First-principles data

Compound & System & Functional & Remark & Free-energy change ΔG from reactants to products at 25 °C [kJ mol⁻¹] \\
\hline
reaction of H$_{2}$O$_{2}$ with Ge(OH)(OGeH$_{3}$)$_{3}$ in water to give Ge(OH)(OOH)(OGeH$_{3}$)$_{2}$ and GeH$_{3}$(OH) & 1 molar in pure water, molecules treated as undissociated, explicit solvent omitted & LC-ωPBE-D3(BJ)/SMD//B3LYP-D4 & checked against only a few measurements & 20.8 \\
the aqueous reaction HF + Ti(OH)3(OTiF2(OH)) → TiF3(OH) + Ti(OH)4 & undissociated molecules at 1 mol/L in pure water, no explicit solvent & LC-ωPBE-D3(BJ)/SMD//B3LYP-D4 & checked against only a few measurements; the continuum hydrates HF too weakly & -25.1 \\